Calculated properties

Calculations on KLiRhF₆ (potassium lithium rhodium fluoride) (space group P312) with r²SCAN yield a calculated minimum direct energy gap of 0.48 eV.

With HSE06, we obtain for RbK₃Mo₂O₈ (rubidium potassium molybdenum oxide) (space group P3̄m1) a calculated minimum direct energy gap of 6.02 eV and a calculated band gap including spin-orbit coupling of 6.01 eV.

With HSE06, we obtain for Ag2SnGeS4 (space group Ama2) a calculated minimum direct energy gap of 2.35 eV, a calculated band gap including spin-orbit coupling of 2.33 eV and a calculated minimum vertical band gap in the presence of SOC of 2.33 eV.

With HSE06, we obtain for C₄H₈AgBF₄S₂ (space group P1̄) a calculated minimum direct energy gap of 4.05 eV and a calculated band gap including spin-orbit coupling of 4.04 eV.

Calculations on Cs₂KAu₃Bi₂ intermetallic (space group R3̄m) with HSE06 yield a calculated minimum direct energy gap of 1.86 eV, a calculated band gap including spin-orbit coupling of 1.29 eV and a calculated minimum vertical band gap in the presence of SOC of 1.75 eV.

With r²SCAN, we obtain for Mg2PH (space group R-3m) a calculated minimum direct energy gap of 3.14 eV.

Calculations on TlAgHgF₆ (thallium silver mercury fluoride) (space group P4₂nm) with HSE06 yield a calculated minimum direct energy gap of 1.28 eV, a calculated band gap including spin-orbit coupling of 1.14 eV and a calculated minimum vertical band gap in the presence of SOC of 1.22 eV.

Calculations on Sr₂NbN₃ (strontium niobium nitride) (space group C2/c) with GW (G0W0 from r²SCAN) yield a calculated minimum direct energy gap of 3.65 eV, a quasiparticle residue at the top of the valence band of 0.75, a QP renormalization factor Z_CBM of 0.80, a calculated band gap including spin-orbit coupling of 3.59 eV and a calculated minimum vertical band gap in the presence of SOC of 3.64 eV.

With HSE06, we obtain for KPdPSe4 (space group I4/mcm) a calculated minimum direct energy gap of 2.33 eV and a calculated band gap including spin-orbit coupling of 2.01 eV.

Calculations on MgF2 (space group I41/amd) with HSE06 yield a calculated minimum direct energy gap of 9.78 eV and a calculated band gap including spin-orbit coupling of 9.45 eV. In experiments on MgF2 (P42/mnm), the optical gap is 11.8 eV (single crystal) and the band gap is 12.2 eV.

With HSE06, we obtain for Rb₂KCdF₆ (rubidium potassium cadmium fluoride) (space group P2₁/c) a calculated minimum direct energy gap of 0.53 eV.

Calculations on K₃AgCo₂F₉ (potassium silver cobalt fluoride) (space group C2/m) with r²SCAN+U yield a calculated minimum direct energy gap of 0.33 eV.

With HSE06, we obtain for SO₂ClF (space group Pca2₁) a calculated minimum direct energy gap of 6.76 eV and a calculated band gap including spin-orbit coupling of 6.74 eV.

With HSE06, we obtain for Ra₂EuWO₆ (radium europium tungsten oxide) (space group Fm3̄m) a calculated minimum direct energy gap of 0.56 eV.

With HSE06, we obtain for Rb₅I₄Br (space group Immm) a calculated minimum direct energy gap of 4.91 eV, a calculated band gap including spin-orbit coupling of 4.59 eV and a calculated minimum vertical band gap in the presence of SOC of 4.59 eV.

With HSE06, we obtain for C₁₀H₁₀Cl₃MnN₂O (space group P1̄) a calculated minimum direct energy gap of 2.57 eV.

Calculations on Cs₃SbTe₄ (space group I4̄3m) with r²SCAN+rVV10 yield a calculated minimum direct energy gap of 1.01 eV and a calculated band gap including spin-orbit coupling of 0.89 eV.

With r²SCAN, we obtain for Y₅O₁₀Te₂Br₃ (space group C2/m) a calculated minimum direct energy gap of 3.89 eV and a calculated band gap including spin-orbit coupling of 3.72 eV.

Calculations on Ca₅MnN₅ (calcium manganese nitride) (space group Pbcm) with HSE06 yield a calculated minimum direct energy gap of 2.26 eV.

With HSE06, we obtain for Al₂Co₃Si₃O₁₂ (space group Ia3̄d) a calculated minimum direct energy gap of 5.04 eV.

Calculations on CdRaOSe (space group P6₃mc) with HSE06 yield a calculated minimum direct energy gap of 2.44 eV, a calculated band gap including spin-orbit coupling of 2.30 eV and a calculated minimum vertical band gap in the presence of SOC of 2.30 eV.

With HSE06, we obtain for Pd₃V₂S₈ (palladium vanadium sulfide) (space group Pbam) a calculated minimum direct energy gap of 1.13 eV and a calculated band gap including spin-orbit coupling of 1.04 eV.

With HSE06, we obtain for AgZn₂F₆ (silver zinc fluoride) (space group C2/m) a calculated minimum direct energy gap of 2.29 eV.

With HSE06, we obtain for CoEuOS (space group P6₃mc) a calculated minimum direct energy gap of 0.68 eV.